{"formula": "InGa2N3", "sg": "Cmc2_1", "xc": "PBE+D3", "computed band gap [eV]": 0.94}
{"formula": "3R-WS2", "sg": "R3m", "observed": "a = 3.16, c = 18.45 Å (3R), density = 7.73 g/cm³ (3R)", "xc": "rev-vdW-DF2", "lattice constant a [Å]": 3.172, "lattice constant c [Å]": 18.54, "density [g/cm³]": 7.643, "mean distance to the nearest neighbour [Å]": 2.416, "mean spacing of the layers [Å]": 6.181}